Calculated properties

Cs2MgInSb2 (space group Ibam)
functional: r²SCAN+rVV10
V_zz(Cs): 0.55 ×10²¹ V/m²
Cs-site field-gradient asymmetry parameter: 0.13
Cs quadrupolar coupling magnitude: 0.046 MHz
position of the highest-frequency peak in the cesium NQR spectrum: 0.010 MHz
V_zz(Mg): -0.21 ×10²¹ V/m²
Mg-site field-gradient asymmetry parameter: 0.04

NaSnBrCl2 (space group P21/m)
functional: r²SCAN+rVV10
V_zz(Na): 1.15 ×10²¹ V/m²
Na-site field-gradient asymmetry parameter: 0.36
Na quadrupolar coupling magnitude: 2.90 MHz
position of the highest-frequency peak in the sodium NQR spectrum: 1.48 MHz
V_zz(Sn): -10.6 ×10²¹ V/m²
Sn-site field-gradient asymmetry parameter: 0.59

Ti5Si2P2 (space group Cmce)
functional: DFT-r2SCAN
V_zz(Si): 1.88 ×10²¹ V/m²
Si-site field-gradient asymmetry parameter: 0.29
V_zz(P): 1.79 ×10²¹ V/m²
P-site field-gradient asymmetry parameter: 0.74

YInTeO6 (space group P-31c)
functional: DFT-r2SCAN
V_zz(Te): 2.18 ×10²¹ V/m²
Te-site field-gradient asymmetry parameter: 0.00
V_zz(O): 10.2 ×10²¹ V/m²
O-site field-gradient asymmetry parameter: 0.77
O quadrupolar coupling magnitude: 6.33 MHz
position of the highest-frequency peak in the oxygen NQR spectrum: 1.74 MHz

Eu5SiO4Cl6 (space group C2/c)
functional: DFT-r2SCAN
V_zz(Si): -1.37 ×10²¹ V/m²
Si-site field-gradient asymmetry parameter: 0.11

Sc2ZrN2 (space group R-3m)
functional: DFT-r2SCAN
V_zz(Sc): -0.13 ×10²¹ V/m²
Sc-site field-gradient asymmetry parameter: 0.00
Sc quadrupolar coupling magnitude: 0.682 MHz
position of the highest-frequency peak in the scandium NQR spectrum: 0.146 MHz
V_zz(Zr): 0.00 ×10²¹ V/m²
V_zz(N): 0.23 ×10²¹ V/m²

Th6RuSn2 (space group P-62m)
functional: DFT-r2SCAN
V_zz(Ru): 6.93 ×10²¹ V/m²
Ru-site field-gradient asymmetry parameter: 0.00
Ru quadrupolar coupling magnitude: 77.0 MHz
position of the highest-frequency peak in the ruthenium NQR spectrum: 23.1 MHz
V_zz(Sn): 4.11 ×10²¹ V/m²
Sn-site field-gradient asymmetry parameter: 0.00

Co2Sn3 (space group R-3c)
functional: DFT-r2SCAN
V_zz(Co): -1.21 ×10²¹ V/m²
Co-site field-gradient asymmetry parameter: 0.00
Co quadrupolar coupling magnitude: 12.2 MHz
position of the highest-frequency peak in the cobalt NQR spectrum: 2.62 MHz
V_zz(Sn): 25.5 ×10²¹ V/m²
Sn-site field-gradient asymmetry parameter: 0.53

Nb2Pt3S8 (space group Pbam)
functional: DFT-r2SCAN
V_zz(Nb): -6.73 ×10²¹ V/m²
Nb-site field-gradient asymmetry parameter: 0.82
Nb quadrupolar coupling magnitude: 52.1 MHz
position of the highest-frequency peak in the niobium NQR spectrum: 8.18 MHz

CsCuCrTeSe2 (space group P21/m)
functional: r²SCAN+rVV10
V_zz(Te): -21.8 ×10²¹ V/m²
Te-site field-gradient asymmetry parameter: 0.73

Li4NiV3(PO4)4 (space group Pm)
functional: r²SCAN+U
V_zz(Ni): -0.99 ×10²¹ V/m²
Ni-site field-gradient asymmetry parameter: 0.08
Ni quadrupolar coupling magnitude: 3.88 MHz
position of the highest-frequency peak in the nickel NQR spectrum: 1.94 MHz

Hg3OCl4 (space group P213)
functional: DFT-r2SCAN
V_zz(O): -15.8 ×10²¹ V/m²
O-site field-gradient asymmetry parameter: 0.00
O quadrupolar coupling magnitude: 9.80 MHz
position of the highest-frequency peak in the oxygen NQR spectrum: 2.94 MHz